Calculated properties

Rb$_{2}$MoSe$_{4}$ (Pnma) by r2SCAN+rVV10 -> volume 32.6 Å³/atom
Ge$_{5}$Te$_{6}$ (C2) by DFT-r2SCAN -> incompressibility 22 GPa
HgCd$_{4}$Se$_{4}$S (Imm2) by r2SCAN+rVV10 -> density ρ 5.96 g/cc, energy relative to competing phases 18 meV atom⁻¹, atomization energy per atom 2.62 eV/atom
Pd$_{5}$Sn(110) (Cmme) by RPBE -> electron work function 4.73 eV